DFT results

DFT-r2SCAN gives Sn3SrBa4O12 [#229] (remark: metallic, and in good metals electrons carry most of the heat) a B/G of 2.08, a longitudinal speed of sound of 5.49 km s⁻¹, a transverse speed of sound of 2.97 km s⁻¹, an average speed of sound of 3.32 km s⁻¹, a Debye temperature θD of 395 K and a κL,min of 1.0 W/mK.
DFT-r2SCAN gives SnInY2 [#11] a volume-normalised absorption cross-section of a small spherical particle in water over 400–700 nm of 15 μm²/μm³ and a volume-normalised absorption cross-section of a small spherical particle in water over 700–1350 nm of 8.0 μm²/μm³.
DFT-r2SCAN predicts that Ga2ZnAg2 [#36] has a DOS at the Fermi level of 0.23 per eV per atom.
r2SCAN+rVV10 shifted to the HSE06 gap predicts that C17H19ClN2Ti [#2] has a refractive index extrapolated to infinite wavelength of 1.86, an electronic part of the relative permittivity (εel) of 3.47, an index of refraction n for 589 nm light of 1.95, a birefringence in the long-wavelength limit of 0.303, a birefringence value (Δn) at λ = 589 nm of 0.366 and an E_onset (direct absorption, α = 1/μm) of 2.76 eV.
DFT-r2SCAN gives TaTi2P2 [#127] a G-modulus of 97.3 GPa, a Young modulus of 246 GPa, a Poisson's ratio of 0.26, a density ρ of 7.69 g/cm³, a bulk modulus of 173 GPa and a universal anisotropy index A^U of 0.16.
DFT-r2SCAN gives Cu5NiSc6 [#65] an interband contribution to ε2 at 3 eV of 8.0 and an interband contribution to ε2 at 5 eV of 7.0.
r2SCAN+rVV10 predicts that C34H20CaO8 [#2] has a volume per atom of 12.8 Å^3/atom.
r2SCAN+rVV10 predicts that AlCaKTe3 [#63] has an effective mass of holes in the a direction of 0.27 mₑ and an effective hole mass parallel to b of 2.1 mₑ.